Computed values

According to DFT-r2SCAN, hexagonal RbKNaAs in P6₃mc has a hole mass (harmonic mean over directions) of 0.953 m_e, a shear modulus (Hill average) of 10.10 GPa, a Young's modulus (Hill average) of 25.10 GPa, an elastic constant C11 of 34.40 GPa and an elastic constant C12 of 10.59 GPa.
At the DFT-PBEsol level, orthorhombic TaTi₂C in Cmmm shows a volume of 14.0 Å³ per atom.
According to DFT-PBEsol, tetragonal MgNi₂B₂ in I4/mmm has a formation energy of -0.28 eV per atom.
According to TASK, rhombohedral Ge₅Te₆ in R-3m has a density of states within about 0.4 eV of the Fermi level of 0.409 states/eV per atom.
According to DFT-HSE06, rock-salt TlCl (ε_biax = -2% in the (110) plane) has a theoretical band gap of 3.17 eV. In the lab, unstrained TlCl (cubic, Pm-3m) shows a band gap of 3.2 eV.
According to DFT-PBEsol, orthorhombic SrAg₂Hg₆ in Immm has a formation energy of -0.14 eV per atom.
According to vdW-DF-cx, WTa2S2Te4 in P3m1 has a density of states within about 0.2 eV of the Fermi level of 0.935 states/eV per atom.
At the BEEF-vdW level, La3LuCo4Sn2 in Amm2 shows a density of states within about 0.2 eV of the Fermi level of 1.018 states/eV per atom, a spin polarisation near the Fermi level of -27.61 % and a largest spin moment on one atom of 0.820 μB.
At the DFT-PBEsol level, hexagonal ZrFe₆P₄ in P-6m2 shows a theoretical band gap of 0.00 eV.
At the r2SCAN+rVV10 level, cubic Ti₆NiAl in Pm-3 (ε_biax = +0.5% in the (001) plane) shows a density of states within about 0.2 eV of the Fermi level of 1.255 states/eV per atom, an energy relative to the unstrained cell of 0.468 meV/atom and a mean in-plane stress, positive in tension of 1.072 GPa.
At the DFT-PBEsol level, SrMgPd2Cd in I-4m2 shows a lowest optical phonon at the zone centre (negative if imaginary) of 85.03 cm⁻¹.
According to G0W0+BSE, cubic CSe₂ in Pa-3 (under 0.5 GPa pressure) has a binding energy of the lowest direct exciton of 2.053 eV, an energy of the lowest bright exciton of 2.872 eV and a refractive index at 589 nm with excitons of 1.987.
At the DFT (LDA) level, cubic TaRu₇ in Fm-3m (remark: doubtful: it includes the strain energy of another functional's geometry) shows a formation energy of -0.01 eV per atom.
According to rVV10, Sn3PtSSe7 in Cm has a formation energy of -0.33 eV per atom.
At the DFT-HSE06 level, Ba2AgSbO6 in I4/m (-1.2% uniaxial strain along [001]) shows a mean transverse strain of 0.317 %.
According to DFT-PBEsol, tetragonal Nb₅In₁₁ in P4mm has a volume of 20.0 Å³ per atom.
At the DFT-r2SCAN level, rhombohedral In₄Al₃Sb₇ in R3m (R3m site ordering, fraction of unlike pairs = 29%) shows a volume of 32.7 Å³ per atom.
According to DFT-HSE06, cubic Fe₂MnPd in Fm-3m (remark: doubtful: the cells may be in different spin or electronic states, so their differences needn't come from the stated change) has a volume of 14.6 Å³ per atom.
According to PET-OMat-S (machine-learned potential), tetragonal Ti₂RuNi₂Al₅ in P4/mmm has a shear modulus (Hill average) of 77.43 GPa, a Young's modulus (Hill average) of 195.2 GPa, an elastic constant C11 of 213.9 GPa, an elastic constant C12 of 93.66 GPa, an elastic constant C13 of 106.8 GPa and an elastic constant C33 of 182.2 GPa.
According to PET-MAD-S 1.6 (machine-learned potential), Pt5Ge in C2/m has a formation energy of -0.13 eV per atom.
According to PET-MAD-S 1.6 (machine-learned potential), TiGeSe in P4/nmm has a formation energy of -0.88 eV per atom.
At the DFT-HSE06 level, MgZrPd2 in Fm-3m shows a formation energy of -0.81 eV per atom.
According to SCAN, Sr3PbTi2O9 in P-3m1 has a volume of 13.0 Å³ per atom.
According to DFT-r2SCAN, cubic MgZr₃N₄ in Pm-3m (remark: doubtful) has an elastic constant C11 of 491.6 GPa, a Poisson's ratio (Hill average) of 0.214 and a longitudinal speed of sound in a polycrystal of 8.688 km/s.